## Y4HfZr2O12 (P-1)
r2SCAN-L results
remark: doubtful: it includes the strain energy of another functional's geometry
E_mix (ref. Y4Zr3O12 and Y4Hf3O12, both P-1): -3.432 meV per atom